Within r²SCAN+rVV10, monoclinic Ba-Ga compound Ba8Ga3 (space group No. 12) is found to have a formation energy of -0.28 eV/atom. Within DFT-r2SCAN, tetragonal Ti-Pt-Al compound TiPt5Al(112) (space group No. 123) is found to have a work function of 5.23 eV. Within DFT-r2SCAN, hexagonal Ca-La-Cu compound CaLaCu4 (space group No. 191) is found to have a volume of 20.1 Å³/atom. rhombohedral CdGe3Se4 (space group No. 160) was studied in r²SCAN+rVV10, where its shear modulus equals 15 GPa and its Young's modulus equals 41 GPa. Within DFT-r2SCAN, triclinic ZnGa19Nb4PO40 (space group No. 1) is found to have a volume of 11.2 Å³/atom. Within DFT-r2SCAN, hexagonal Sc6Ta3C6S2Br (space group No. 194) is found to have a shear modulus of 122 GPa and a Young's modulus of 295 GPa. The (0001) surface of MgB36N36 (space group P-3m1) was studied in r²SCAN+rVV10, where its surface energy equals 0.20 J/m2. Within r²SCAN+rVV10, trigonal silver scandium telluride (AgScTe2) (space group No. 156) is found to have a formation energy of -0.88 eV/atom.